[CHGNet 0.3.0+D3(BJ) (machine-learned potential)] ordered Hf0.5Zr0.5Se2, isolated sheet, uniaxial Δa/a0 = -1.5%, with a the shortest lattice vector: energy relative to the unstrained cell = 0.619 meV/atom, uniaxial stress, positive in tension = -0.341 N/m
[PET-OMat-S (machine-learned potential)] BiFeI (space group Pmn2_1), uniaxially strained by -2.25% along [001]: energy relative to the unstrained cell = 3.976 meV/atom, uniaxial stress, positive in tension = -2.090 GPa
[PET-OMat-S (machine-learned potential)] Ti2HfN3 (space group P-3m1), uniaxially strained by -0.5% along [0001]: energy relative to the unstrained cell = 0.248 meV/atom, uniaxial stress, positive in tension = -1.575 GPa
[LDA] TiSi (space group Cmmm), +3% biaxial strain in the (001) plane (remark: doubtful): energy relative to the unstrained cell = 14.71 meV/atom
[PBE] Co5NbTa2Ti2 (space group P4/mmm), biaxial ε∥ = -3%, (110) plane (remark: doubtful): energy relative to the unstrained cell = 15.92 meV/atom
[PBEsol] In2BAlN4 (space group I-4), biaxial ε∥ = -2%, (001) plane: energy relative to the unstrained cell = 7.468 meV/atom, mean in-plane stress, positive in tension = -5.436 GPa
[PET-OMAD-S (machine-learned potential)] ordered Ge0.2Si0.8 (space group R3m), biaxial ε∥ = -1%, (10-10) plane: energy relative to the unstrained cell = 2.132 meV/atom, mean in-plane stress, positive in tension = -1.702 GPa
[PBE+D4] ZnMgSi2N4 (space group Pc), +1.8% [010]/[001] shear strain (remark: doubtful: it includes the strain energy of another functional's geometry): energy relative to the unstrained cell = 1.117 meV/atom
[PET-OMAD-S+D3(BJ) (machine-learned potential)] berndtite (tin(IV) sulfide) (space group P-3m1), biaxial ε∥ = -2.4%, (0001) plane: energy relative to the unstrained cell = 11.59 meV/atom, mean in-plane stress, positive in tension = -4.010 GPa
[PBE+D3(BJ)] lithium tetrachlorogallate (LiGaCl4) (space group C2/m), uniaxially strained by +1.5% along [010]: energy relative to the unstrained cell = 0.821 meV/atom, uniaxial stress, positive in tension = 0.892 GPa
[PBEsol] InGaAsSb (space group Pmm2), -0.75% biaxial strain in the (001) plane: energy relative to the unstrained cell = 0.937 meV/atom, mean in-plane stress, positive in tension = -0.601 GPa
[MACE-MPA-0 (machine-learned potential)] SnTiS4 (space group Imma), +5.4% [010]/[001] shear strain: energy relative to the unstrained cell = 5.567 meV/atom, shear stress = 1.496 GPa
[PBEsol] TaZr2N3 (space group I4/mmm), +3% uniaxial strain along [100] (remark: doubtful): energy relative to the unstrained cell = 8.667 meV/atom
[PET-MAD-S 1.6+D3(BJ) (machine-learned potential)] BST50 (BaSrTi2O6) (space group P4mm), uniaxial [110] strain of +1.6%, laterally clamped: energy relative to the unstrained cell = 3.145 meV/atom, uniaxial stress, positive in tension = 5.023 GPa
[SevenNet-0 (machine-learned potential)] GaInY2O6 (space group P-6m2), biaxial ε∥ = +0.5%, (10-10) plane: energy relative to the unstrained cell = 0.420 meV/atom, mean in-plane stress, positive in tension = 0.978 GPa
[rigid-ion Morse (force field)] SnSiO4 (space group Cmmm), +0.5% biaxial strain in the (001) plane: energy relative to the unstrained cell = 0.755 meV/atom, mean in-plane stress, positive in tension = 2.390 GPa
[MACE-MPA-0 (machine-learned potential)] PtNiGa2 (space group P4/mmm), +2.4% biaxial strain in the (001) plane: energy relative to the unstrained cell = 6.826 meV/atom, mean in-plane stress, positive in tension = 3.598 GPa
[AM05] In3PAsSb (space group Imm2), biaxial ε∥ = +1.5%, (100) plane: energy relative to the unstrained cell = 4.154 meV/atom, mean in-plane stress, positive in tension = 1.464 GPa
[PBEsol] ordered Ga0.5In0.5N (space group R-3m), -3.6% biaxial strain in (0001), no Poisson relaxation: energy relative to the unstrained cell = 49.47 meV/atom, mean in-plane stress, positive in tension = -21.52 GPa
[r²SCAN] TiHf2GeO8 (space group Cm), biaxial ε∥ = +1%, (001) plane: energy relative to the unstrained cell = 2.413 meV/atom, mean in-plane stress, positive in tension = 3.233 GPa
[GFN1-xTB (tight binding)] titania (TiO2) (space group P3_121), biaxial ε∥ = +2%, (0001) plane: energy relative to the unstrained cell = 2.505 meV/atom, mean in-plane stress, positive in tension = 1.181 GPa
[PBEsol] hexagonal lanthana (space group P-3m1), biaxial ε∥ = -3%, (0001) plane: energy relative to the unstrained cell = 23.36 meV/atom, mean in-plane stress, positive in tension = -7.951 GPa
[PBEsol] ordered CdSe0.5Te0.5 (space group R3m), biaxial ε∥ = -2%, (0001) plane: energy relative to the unstrained cell = 6.530 meV/atom, mean in-plane stress, positive in tension = -1.587 GPa
[PET-OMat-S (machine-learned potential)] NiCoGeSi (space group P2_1), biaxial ε∥ = -2%, (001) plane: energy relative to the unstrained cell = 6.949 meV/atom, mean in-plane stress, positive in tension = -4.686 GPa
[PBE] PbTaSe2 (space group P-6m2), uniaxial [11-20] strain of -3%, laterally clamped (remark: doubtful): energy relative to the unstrained cell = 8.986 meV/atom
[PET-OMat-S+D3(BJ) (machine-learned potential)] zinc-blende GaSb (space group F-43m), +1.5% biaxial strain in the (110) plane: energy relative to the unstrained cell = 4.140 meV/atom, mean in-plane stress, positive in tension = 1.530 GPa
[r²SCAN] Al2BiLaO6 (space group I-42m), biaxial ε∥ = +3.6%, (001) plane: energy relative to the unstrained cell = 25.77 meV/atom, mean in-plane stress, positive in tension = 10.16 GPa
[PET-MAD-S 1.6 (machine-learned potential)] carbon (C), isolated sheet, +2% in-plane uniaxial strain perpendicular to the shortest lattice vector, other dimensions fixed: energy relative to the unstrained cell = 9.372 meV/atom, uniaxial stress, positive in tension = 5.705 N/m
[PET-OMat-S (machine-learned potential)] Ru6MoNb (space group P4/mmm), biaxial ε∥ = +3%, (001) plane: energy relative to the unstrained cell = 26.31 meV/atom, mean in-plane stress, positive in tension = 9.458 GPa
[rigid-ion Morse (force field)] Al2GeSiO7 (space group Cm), biaxial ε∥ = +0.5%, (001) plane: energy relative to the unstrained cell = 0.554 meV/atom, mean in-plane stress, positive in tension = 1.718 GPa
[PBEsol] tellurium (Te) (space group Pm-3m), uniaxial [110] strain of -3%, laterally clamped (remark: doubtful): energy relative to the unstrained cell = 7.105 meV/atom
[GFN1-xTB (tight binding)] gamma-silver(I) iodide, biaxial ε∥ = +3%, (001) plane: energy relative to the unstrained cell = 5.983 meV/atom, mean in-plane stress, positive in tension = 0.890 GPa